First-principles data

According to r2SCAN molecular dynamics, the recoil ejection of Zn from the surface of bare wurtzite ZnO(10-10) (kick 50° from the outward normal at a random open azimuth to the Zn atom, which has 3 Zn-O bonds to the surface and lies 0.34 Å below the highest atom, 1.34 nm² cell at 0 K, one trajectory after a recoil of 10.81 eV) (remark: may be off, as the trajectory didn't conserve energy well) has a kinetic energy of Zn along the surface normal at t = 14.52 fs of 4.40 eV, a kinetic energy of Zn along the surface normal at t = 29.77 fs of 3.38 eV, a kinetic energy of Zn along the surface normal at t = 45.56 fs of 2.48 eV, a kinetic energy of Zn along the surface normal at t = 65.9 fs of 1.61 eV, a kinetic energy of Zn along the surface normal at t = 94.42 fs of 0.88 eV and a kinetic energy of Zn along the surface normal at t = 127.39 fs of 0.58 eV.